Computed values

| compound | system | method | remark | d$_{min}$(S_ads-Au_surf) [Å] | largest change in sulfur-carbon bond length on adsorption [Å] |
|---|---|---|---|---|---|
| ethanethiol adsorbed on clean Au(111) | coverage 0.86 per nm², intact | r2SCAN+rVV10 | the real surface's reconstruction is left out | 2.55 | 0.011 |